Computed values

At the r2SCAN molecular dynamics level, one impact of a neutral 25 eV Xe atom on reconstructed amorphous SiO₂ with F (incident along the normal, on a line that passes 0.56 Å from F 1.4 Å below the top and 0.92 Å from Si 2.3 Å below the top, slab at 0 K, depths below the host's highest atom, negative above it) (remark: the total energy wasn't well conserved; one trajectory, not a mean; a learned potential made the glass) shows a kinetic energy of the substrate at t = 1.3 fs of 0.00 eV, a kinetic energy of the substrate at t = 11.6 fs of 0.00 eV, a kinetic energy of the substrate at t = 22.4 fs of 0.08 eV, a kinetic energy of the substrate at t = 33.9 fs of 2.27 eV, a kinetic energy of the substrate at t = 47.1 fs of 7.76 eV and a kinetic energy of the substrate at t = 63.3 fs of 7.34 eV.

At the r2SCAN molecular dynamics level, one impact of a neutral 5 eV Cl atom on clean amorphous InGaZnO₄ surface (incident along the normal, aimed at a point 0.1 Å from the highest In atom, on a line that passes 1.69 Å from O at the top and 0.10 Å from In 1.2 Å below the top, slab at 0 K, depths below the host's highest atom, negative above it) (remark: one trajectory, not a mean; a learned potential made the glass) shows a kinetic energy of the substrate at t = 1.3 fs of 0.00 eV, a kinetic energy of the substrate at t = 13.1 fs of 0.01 eV, a kinetic energy of the substrate at t = 24.6 fs of 0.02 eV, a kinetic energy of the substrate at t = 36.4 fs of 0.21 eV, a kinetic energy of the substrate at t = 47.5 fs of 1.37 eV and a kinetic energy of the substrate at t = 64.3 fs of 2.84 eV.

According to r2SCAN molecular dynamics, one impact of a neutral 15 eV Ar atom on bare germanium (100) with p(2×2) dimer buckling (incident along the normal, aimed at a point 0.1 Å from the middle of the widest gap between the top atoms, on a line that passes 1.88 Å from Ge 1.6 Å below the top and 0.26 Å from Ge 3.0 Å below the top, slab at 0 K, depths below the host's highest atom, negative above it) (remark: one trajectory, not a mean) has a kinetic energy of the substrate at t = 1.3 fs of 0.00 eV, a kinetic energy of the substrate at t = 8.9 fs of 0.00 eV, a kinetic energy of the substrate at t = 16.6 fs of 0.00 eV, a kinetic energy of the substrate at t = 24.3 fs of 0.01 eV, a kinetic energy of the substrate at t = 32.4 fs of 0.06 eV and a kinetic energy of the substrate at t = 41.9 fs of 0.65 eV.

According to r2SCAN molecular dynamics, one impact of a neutral 5 eV Cl atom on rearranged form of amorphous Si3N4 with NH2 and NH (incident along the normal, on a line that passes 1.12 Å from N 4.2 Å below the top and 0.41 Å from Si 5.2 Å below the top, slab at 0 K, depths below the host's highest atom, negative above it) (remark: one trajectory, not a mean; a learned potential made the glass) has a kinetic energy of the substrate at t = 1.3 fs of 0.00 eV, a kinetic energy of the substrate at t = 13.3 fs of 0.05 eV, a kinetic energy of the substrate at t = 25.3 fs of 0.06 eV, a kinetic energy of the substrate at t = 37.3 fs of 0.17 eV, a kinetic energy of the substrate at t = 49.3 fs of 0.22 eV and a kinetic energy of the substrate at t = 61.3 fs of 0.44 eV.

At the r2SCAN molecular dynamics level, one impact of a neutral 5 eV F atom on single-layer MoS₂ nanosheet (incident along the normal, aimed at a point 0.1 Å from the highest Mo atom, on a line that passes 1.77 Å from S at the top and 1.80 Å from S at the top, slab at 0 K, depths below the host's highest atom, negative above it) (remark: one trajectory, not a mean) shows a kinetic energy of the substrate at t = 106.8 fs of 1.73 eV, a kinetic energy of the substrate at t = 251.5 fs of 2.16 eV, a kinetic energy of the substrate at t = 390.4 fs of 2.53 eV, a kinetic energy of the substrate at t = 517.7 fs of 1.93 eV and a kinetic energy of the substrate at t = 661.4 fs of 2.48 eV.

At the r2SCAN molecular dynamics level, one impact of a neutral 15 eV Ar atom on Br-passivated 2×1 Si(100) surface with each dimer atom capped by a single Br (incident along the normal, aimed at a point 0.1 Å from the middle of the widest gap between the top atoms, on a line that passes 1.90 Å from Si 1.2 Å below the top and 0.15 Å from Si 2.5 Å below the top, slab at 0 K, depths below the host's highest atom, negative above it) (remark: the total energy wasn't well conserved; one trajectory, not a mean) shows a kinetic energy of the substrate at t = 781.5 fs of 4.52 eV.

At the r2SCAN molecular dynamics level, one impact of a neutral 35 eV Ar atom on copper (111) after deposition of 9.1 Cl per nm² onto the bare surface (incident along the normal, aimed at a point 0.1 Å from the middle of the widest gap between the top atoms, on a line that passes 0.09 Å from Cu 0.5 Å below the top and 1.39 Å from Cu 2.5 Å below the top, slab at 0 K, depths below the host's highest atom, negative above it) (remark: one trajectory, not a mean) shows a kinetic energy of the substrate at t = 38.1 fs of 19.39 eV, a kinetic energy of the substrate at t = 54.5 fs of 23.21 eV, a kinetic energy of the substrate at t = 69.4 fs of 15.32 eV, a kinetic energy of the substrate at t = 84.1 fs of 16.53 eV, a kinetic energy of the substrate at t = 98.6 fs of 13.64 eV and a kinetic energy of the substrate at t = 113.1 fs of 10.91 eV.

According to r2SCAN molecular dynamics, one impact of a neutral 50 eV Ne atom on fluorinated monoclinic HfO₂(1̄11) surface with 18.3 F atoms per nm² (incident along the normal, aimed at a point 0.1 Å from the highest Hf atom, on a line that passes 0.54 Å from F 1.8 Å above the top and 0.10 Å from Hf at the top, slab at 0 K, depths below the host's highest atom, negative above it) (remark: one trajectory, not a mean) has a kinetic energy of the substrate at t = 0.6 fs of 0.00 eV, a kinetic energy of the substrate at t = 3.6 fs of 0.00 eV, a kinetic energy of the substrate at t = 6.6 fs of 0.09 eV, a kinetic energy of the substrate at t = 10 fs of 7.41 eV, a kinetic energy of the substrate at t = 15.1 fs of 28.68 eV and a kinetic energy of the substrate at t = 20.7 fs of 22.14 eV.

According to r2SCAN molecular dynamics, one impact of a neutral 25 eV H atom on single-layer WSe₂ nanosheet (incident along the normal, aimed at a point 0.1 Å from the highest W atom, on a line that passes 1.84 Å from Se at the top and 1.87 Å from Se at the top, slab at 0 K, depths below the host's highest atom, negative above it) (remark: one trajectory, not a mean) has a kinetic energy of the substrate at t = 0.1 fs of 0.00 eV, a kinetic energy of the substrate at t = 1 fs of 0.00 eV, a kinetic energy of the substrate at t = 1.9 fs of 0.00 eV, a kinetic energy of the substrate at t = 2.9 fs of 0.00 eV, a kinetic energy of the substrate at t = 3.8 fs of 0.00 eV and a kinetic energy of the substrate at t = 4.7 fs of 0.00 eV.

At the r2SCAN molecular dynamics level, one impact of a neutral 75 eV Ar atom on bare W(110) slab (incident along the normal, aimed at a point 0.1 Å from the middle of the widest gap between the top atoms, on a line that passes 1.57 Å from W at the top and 1.73 Å from W at the top, slab at 0 K, depths below the host's highest atom, negative above it) (remark: one trajectory, not a mean) shows a kinetic energy of the substrate at t = 319.7 fs of 22.12 eV, a kinetic energy of the substrate at t = 362.1 fs of 18.76 eV and a kinetic energy of the substrate at t = 698.9 fs of 16.07 eV.

According to r2SCAN molecular dynamics, one impact of a neutral 25 eV Ar atom on initially bare Ru(0001), after adding 15.9 O per nm² (incident along the normal, on a line that passes 0.79 Å from O 1.2 Å above the top and 0.77 Å from Ru at the top, slab at 0 K, depths below the host's highest atom, negative above it) (remark: one trajectory, not a mean) has a kinetic energy of the substrate at t = 1.2 fs of 0.00 eV, a kinetic energy of the substrate at t = 7.1 fs of 0.00 eV, a kinetic energy of the substrate at t = 13 fs of 0.04 eV, a kinetic energy of the substrate at t = 20.3 fs of 1.38 eV, a kinetic energy of the substrate at t = 31.1 fs of 5.23 eV and a kinetic energy of the substrate at t = 34.9 fs of 6.80 eV.

At the r2SCAN molecular dynamics level, one impact of a neutral 25 eV Ar atom on freestanding 1L h-BN (incident along the normal, aimed at a point 0.1 Å from the highest B atom, on a line that passes 0.10 Å from B at the top and 1.38 Å from N at the top, slab at 0 K, depths below the host's highest atom, negative above it) (remark: one trajectory, not a mean) shows a kinetic energy of the substrate at t = 72.9 fs of 14.76 eV, a kinetic energy of the substrate at t = 107.4 fs of 10.61 eV, a kinetic energy of the substrate at t = 149.3 fs of 12.87 eV and a kinetic energy of the substrate at t = 191.2 fs of 10.61 eV.

According to r2SCAN molecular dynamics, one impact of a neutral 35 eV Ar atom on GaN(0001), with three Cl for every four top Ga atoms (incident along the normal, aimed at a point 0.1 Å from the highest atom, which is Cl, on a line that passes 0.13 Å from Cl 2.1 Å above the top and 0.40 Å from Ga at the top, slab at 0 K, depths below the host's highest atom, negative above it) (remark: one trajectory, not a mean) has a kinetic energy of the substrate at t = 537.4 fs of 10.95 eV.

According to r2SCAN molecular dynamics, one impact of a neutral 50 eV Ar atom on bare Mo(110) slab (incident along the normal, aimed at a point 0.1 Å from the middle of the widest gap between the top atoms, on a line that passes 1.56 Å from Mo at the top and 1.72 Å from Mo at the top, slab at 0 K, depths below the host's highest atom, negative above it) (remark: one trajectory, not a mean) has a kinetic energy of the substrate at t = 209 fs of 14.45 eV, a kinetic energy of the substrate at t = 249.9 fs of 12.46 eV and a kinetic energy of the substrate at t = 549.7 fs of 9.67 eV.